DFT results

The (v_C + P_Si) complex in 4H-carborundum (hexagonal (h) Si site and quasicubic (k) C site, spin moment 0 μB (q = +3) and 1 μB (q = +2), metastable at q = +2) was studied in DD-r2SCAN (remark: the pair isn't bound at some charges; such values missed their lab check), where its ΔE_rel at q = +3, initial geometry q = +2 equals 0.50 eV, its mean number of phonons emitted (Huang–Rhys factor) on relaxing in charge state +3 from the charge +2 geometry equals 13, its effective phonon frequency ħΩ for charge state +3 in the +3/+2 configuration coordinate diagram equals 33 meV, its ΔE_rel at q = +2, initial geometry q = +3 equals 0.54 eV, its mean number of phonons emitted (Huang–Rhys factor) on relaxing in charge state +2 from the charge +3 geometry equals 14 and its effective phonon frequency ħΩ for charge state +2 in the +3/+2 configuration coordinate diagram equals 35 meV.